First-principles data

| compound | space group | theory | remark | net magnetization [μ_B/atom] |
|---|---|---|---|---|
| monoclinic Zn2I3Cl3 | C2 | r2SCANh | - | 0.00 |
| orthorhombic CaDyTaWN4 | Pmma | DFT (r2SCAN) | 4f moments left out | 0.00 |
| triclinic Bi2FeGaO6 | P1 | r2SCAN+U | - | 0.00 |
| tetragonal LaAc2BiThO4Te | P4/nmm | hybrid DFT (HSE06) | - | 0.00 |
| orthorhombic sulfur dioxide | Aea2 | r2SCAN+rVV10 | - | 0.00 |
| hexagonal V2Be3Zn | P6_3/mmc | DFT (r2SCAN) | - | 0.00 |
| tetragonal ThMgAsN | P4/nmm | HSEsol | - | 0.00 |
| Li3PtGe2 | P-3m1 | DFT (r2SCAN) | - | 0.00 |
| γ-bismuth stannate | - | DFT (r2SCAN) | - | 0.00 |
| monoclinic In11S16 | C2/m | DFT (PBEsol) | - | 0.00 |
| B3 calcium sulfide | - | vdW-DF3-opt2 | - | 0.00 |
| Re2AlB2 | Cmmm | r2SCAN+rVV10 | - | 0.00 |
| Ti5Be2B8 | P2/m | DFT (r2SCAN) | - | 0.00 |
| orthorhombic SrO3 | Aea2 | DFT (r2SCAN) | - | 0.00 |
| rhombohedral Ti2NbCN2 | R-3m | DFT (r2SCAN) | - | 0.00 |
| orthorhombic RaPbF6 | Cmme | DFT (r2SCAN) | - | 0.00 |